Computed values

[LAK] CaNiH₃ [Pm3̄m], DFT-r2SCAN optimised crystal structure: resistivity–mean free path product, constant-λ approximation = 13.4 ×10⁻¹⁶ Ω m²